DFT results

* hydroxylated anatase-phase TiO2 (001), terminal OH site density 4.7 per nm², reaction O-H* + O-TiBr3* → (O)2TiBr2* + HBr (later ligand exchange; following O-H* + TiBr4 → O-TiBr3* + HBr; the grafted Ti is bonded to one O and one OH of the surface), 1.28 nm² cell: r2SCAN+rVV10 Bader partial charge of the reacting oxygen atom at the transition state -1.20 e, Bader partial charge of the reacting hydrogen atom at the transition state 0.53 e, Bader partial charge of the reacting titanium atom at the transition state 2.10 e, Bader partial charge of the reacting bromine atom at the transition state -0.60 e
* bare Pt(111) surface, reaction H2O → OH* + H* (dissociative adsorption), 1.07 nm² cell: r2SCAN+rVV10 (remark: its electronic state is in doubt) Bader partial charge of the reacting oxygen atom at the transition state -0.94 e, Bader partial charge of the reacting hydrogen atom at the transition state 0.22 e